[r2SCAN on r2SCAN+rVV10 geometries] bare (100)-oriented silicon surface with asymmetric dimers in a primitive (2×2) pattern, reacted B2H6 (rearranged), coverage 0.85 per nm² (remark: other products may be lower): adsorbate-induced vacuum level shift relative to the adsorbate-free surface = 0.19 eV
[LAK on r2SCAN geometries] amorphous oxide of Ga and Zn in the atomic ratio 5:1, O atom (bonded to 3 Ga; 3.68 Å from the defect) at an O vacancy holding one H (charge +1; as H on metal; the missing O was bonded to 2 Ga and 2 Zn; nearest metals Ga at 1.9 Å, Zn at 2.0 Å, Zn at 2.3 Å, Ga at 2.4 Å and Ga at 3.2 Å) (remark: such values missed their lab check; a learned potential made the glass): ¹⁷O quadrupole coupling C_Q (eQV_zz/h) = 5.53 MHz
[DFT-HSE06] V_O in TaN(001)/a-SiO2/TaN(001) with 4.0 additional O/nm², 5.9 Å from the electrode's outer plane at interface 1, in the amorphous SiO2, at a site bonded to 2 Si, 8.0×10¹³ per cm² (remark: one site in one model): charge state adopted at the electrode's Fermi energy = 0.00 e, defect-to-electrode electron transfer (Bader charge analysis) = 0.01, shortest distance between Si atoms across the vacancy = 2.17 Å
[B2GP-PLYP-D3(BJ)//ωB97X-D3(BJ)] gas-phase dissociative ionization e⁻ + MoCl(PMe3) → Mo(PMe3)⁺ + Cl + 2 e⁻ (remark: not checked against measurements): thermodynamic energy threshold E_thr at 0 K = 9.90 eV
[transition-state theory on CCSD(T)//PBE0-D3(BJ)] gas-phase reaction TiCl4 + NH3 → TiCl3(NH2) + HCl (remark: not checked against measurements; the barrier from the reactants' complex may be much higher): log10 of the pseudo-first-order rate coefficient (s⁻¹) at 200 °C under 100 Pa of the co-reactant = -6.0, log10 of the pseudo-first-order rate coefficient (s⁻¹) at 300 °C under 100 Pa of the co-reactant = -4.3, log10 of the pseudo-first-order rate coefficient (s⁻¹) at 400 °C under 100 Pa of the co-reactant = -3.2
[DFT-PBEsol] La2Zn17 (space group R-3m), r2SCAN structure: v_F (Fermi-surface average) = 6.75 ×10⁵ m/s
[r2SCAN+rVV10] bare GaAs(110), etch step HBr(g) → Br (on 1 Ga) + H (on 1 As) (HBr splitting its H-Br bond, starting over Ga and As), 1.35 nm² cell (remark: not checked against measurements): adsorption energy of the pre-reaction complex (negative if exothermic) = -0.39 eV, energy of reaction (infinitely separated reactants to product) = -1.24 eV, energy of the same dissociation (from the separated reactants to its lowest product found, which may be bonded otherwise than in the equation) = -1.45 eV
[DFT-r2SCAN] Pmmn Cu3Al(100) with a flat, clean surface, 92 Å² surface cell, with the a axis shorter than b (remark: not checked against measurements): k∥-conserving fraction of electron reflection = 1, electron band-switching probability on reflection = 0.13
[HSE06 on r2SCAN geometries (VASP)] gallium phosphide (space group F-43m), Te_P at the (111) intrinsic stacking fault, charge +1 (remark: not checked against measurements; uncertain by about 0.005 eV from the potential step across the fault): dopant segregation energy at the site closest to the fault plane, taken from the side of the polar fault with the lower dopant energy, negative values meaning segregation is favored = -0.039 eV
[DFT-HSE06] stack of monoclinic ZrO2(001) on amorphous SiO2, interface 2 (remark: one small model of the interface; this method missed its lab check): valence band offset (VBM of monoclinic ZrO2 less that of amorphous SiO2) = 0.63 eV, conduction band offset (CBM of amorphous SiO2 less that of monoclinic ZrO2) = 1.64 eV
[rev-vdW-DF2] the reaction RhO(acac)* → Rh(acac)* + O* on Rh(211), acac: acetylacetonate: breaking Rh-O bond distance at the TS = 2.85 Å, magnitude of the TS imaginary frequency with the slab atoms held fixed = 166 cm-1, net Bader charge of the adsorbate at the transition state = -1.03 e, ZPE correction to E_a,fwd = -0.01 eV
[PBEsol at r2SCAN's lattice] monoclinic hafnium oxide (space group P21/c), N_O-Ca_Hf complex, charge +2, at a 3-fold site of O, C1 symmetry: mean N–O distance (defect N to 2 O neighbours) = 1.367 Å
[r2SCAN ΔSCF] amorphous Ga2O3, nearest metal to an H on metal at interstitial H (charge -1) (remark: not checked against measurements; a learned potential made the glass; some sites aren't minima in HSE06; some sites include a lasting rearrangement of the glass; most sites probably have a lower form): 1σ width of the Ga 2p core-level shift (CLS) distribution for the 16 sites where that species is Ga = 0.27 eV
[BEEF-vdW on rescaled rev-vdW-DF2 geometries] Si-terminated NbSi2(10-12) with one Nb atom 3.3 Å below the surface replaced by Al (remark: the same calculation in rev-vdW-DF2 missed its lab check on pure metals): substitution energy E_sub (Al on the Nb site, elemental solid reference states) = 2.65 eV, E_seg (vs. equivalent site 4.1 Å deep, negative when this site is preferred) = -0.44 eV
[PBEsol ΔSCF on r2SCAN+rVV10 geometries] bare alpha-Al2O3 (0001), Cl atom (in Cl3Hf; bonded to Hf, and to Al of the surface; Cl-Hf 2.60 Å, Cl-surface Al 2.24 Å) of the adsorbed product of the step HfCl4 → HfCl3* + Cl*, coverage 0.73 per nm² (remark: not checked against measurements; the product may have lower forms): Cl 2p3/2 CLS vs. Hf-bonded Cl in gas-phase HfCl4 = -1.37 eV
[DFT-PBEsol] (411) twin boundary in rutile SnO2 (remark: not checked against measurements; a lower structure may exist): grain boundary energy per unit area = 1.633 J/m^2